| Crystal | Space group | Theory | Mean Bader charge (Ti) [e] | Mean Bader charge (Mn) [e] | Mean Bader charge (Au) [e] |
|---|---|---|---|---|---|
| AuMn2Ti3 | P4/mmm, #123 | r²SCAN | 1.11 | -1.00 | -1.34 |